Crystal, Symmetry, Case, Method, Formation energy [eV/atom], measured
rocksalt zirconium mononitride, -, spin polarisation off, r²SCAN, -1.94, "ZrN (Fm-3m): formation enthalpy -87 kcal/mol, or -1.89 eV/atom (298 K)"
ZrTiZnN, P63mc, -, r²SCAN, -1.05, -
Mo3Rh, Pm-3n, spin polarisation off, r²SCAN, 0.01, -
SrBi4Te7, P-3m1, -, HSE06+D3, -0.52, -
Ni5GaAl2, Cmmm, -, r²SCAN, -0.50, -
Cu2MgSiTe4, I-4, -, r²SCAN+rVV10, -0.30, -
Li2Sr2HfSe5, C2/m, -, r²SCAN, -1.83, -
AlSn15O32, Fmmm, -, PBEsol, -1.75, -